DFT results

We ran r2SCAN+rVV10 on a lone Re atom on free-standing graphene with a N–O alternately co-doped double vacancy (4 rim atoms substituted) (in its adsorbed configuration) (remark: this method missed its lab check) and found that its distance from the sheet's mid-plane is 0.28 Å.
When one gallium atom on an unsupported 1H-MoTe2 monolayer with a pair of tellurium vacancies stacked directly above one another in the two faces (at the top of the penetration barrier) is calculated with r2SCAN+rVV10, the distance from the sheet's mid-plane is 1.90 Å, the Bader charge of Ga is 0.10 e, the Hirshfeld moment of Ga is 0.39 μB, the net spin moment is 1 μB, the shortest Ga-Mo distance is 2.59 Å and the deformation energy of the sheet is 0.69 eV.
We ran r2SCAN+rVV10 on Ti adatom on freestanding pristine 1H-WSe2 monolayer, biaxially stretched by 4% (at the top of the penetration barrier) and found that its distance from the sheet's mid-plane is 2.13 Å, its Bader charge of Ti is 1.29 e, its Hirshfeld moment of Ti is 0.43 μB, its net spin moment is 0.0 μB, its shortest Ti-Se distance is 2.38 Å and its shortest Ti-W distance is 2.44 Å.
When a single V atom adsorbed on a free-standing 1H-MoS2 monolayer containing one substitutional Nb at one Mo site (in its adsorbed configuration) is calculated with r2SCAN+rVV10 (remark: this method missed its lab check), the distance from the sheet's mid-plane is 2.96 Å.
When single Sr atom on freestanding 1H-MoS2 monolayer with two adjacent S column vacancies (four S atoms missing) (at the minimum-energy position) is calculated with r2SCAN+rVV10 (remark: a lower state that displaces an atom of the sheet isn't counted), the distance from the sheet's mid-plane is 2.92 Å, the Bader charge of Sr is 1.55 e, the Hirshfeld moment of Sr is 0.00 μB, the net spin moment is 0.0 μB, the shortest Sr-S distance is 2.83 Å and the shortest Sr-Mo distance is 3.27 Å.
When Cd single atom on pristine 1T-phase TiS2 monolayer, free-standing (in its adsorbed configuration) is calculated with r2SCAN+rVV10 (remark: this method missed its lab check), the distance from the sheet's mid-plane is 3.26 Å.
When one Zr atom on suspended single-layer 1T-PtSe2 with a closest-spaced pair of V_Se, one per face (at the top of the penetration barrier) is calculated with r2SCAN+rVV10, the distance from the sheet's mid-plane is 0.38 Å, the Bader charge of Zr is 1.87 e, the Hirshfeld moment of Zr is 0.15 μB, the net spin moment is 2 μB, the shortest Zr-Pt distance is 2.42 Å and the shortest Zr-Se distance is 2.60 Å.